HSE06-D3(BJ) on r2SCAN+rVV10 geometries run on single CH4 molecule on freestanding single-layer 1H-MoS2 with a one-ring pore removing three Mo and three S columns, chemisorbed (remark: one such state, which may not be the lowest) finished: magnitude of the largest atomic moment opposing the main one, in its PAW sphere = 0.77 μ_B, maximum local moment magnitude, PAW-sphere integrated = 0.77 μ_B, calculated E_g at Γ (72-atom periodic sheet) = 0.94 eV